Simulation summary

r2SCAN+U gives NiMnF6 [R-3] a share of the positive part of the expansion at 300 K that modes with a negative Grüneisen parameter cancel, by r2SCAN+U of 0.00 %, a mean linear thermal expansion at 300 K in the full quasi-harmonic approximation by r2SCAN+U of 21.7 10⁻⁶/K, a highest thermal expansion in any direction at 300 K by r2SCAN+U of 27.4 10⁻⁶/K, a lowest thermal expansion in any direction at 300 K by r2SCAN+U of 4.3 10⁻⁶/K and a thermal expansion along the least expanding axis at 300 K by r2SCAN+U of 4.3 10⁻⁶/K. r2SCAN+U gives BaV10O17 (barium vanadium oxide) [C2/c] a share of the positive part of the expansion at 300 K that modes with a negative Grüneisen parameter cancel, by r2SCAN+U of 0.00 % and a mean linear thermal expansion at 300 K in the full quasi-harmonic approximation by r2SCAN+U of 6.5 10⁻⁶/K. r2SCAN+U gives Li2NiO2 [P-3m1] a share of the positive part of the expansion at 300 K that modes with a negative Grüneisen parameter cancel, by r2SCAN+U of 0.00 % and a mean linear thermal expansion at 300 K in the full quasi-harmonic approximation by r2SCAN+U of 15.9 10⁻⁶/K. r2SCAN+U gives Na4NiO4 (sodium nickel oxide) [P-1] a share of the positive part of the expansion at 300 K that modes with a negative Grüneisen parameter cancel, by r2SCAN+U of 1 % and a mean linear thermal expansion at 300 K in the full quasi-harmonic approximation by r2SCAN+U of 18.1 10⁻⁶/K.